Simulation summary

Y3LuO6 in R3, +1.2% biaxial strain in the (0001) plane
functional: MS2
calculated energy band gap: 4.41 eV

CaBeTiPb2 in P4/nmm
functional: PBE
V/N: 23.7 Å³ per atom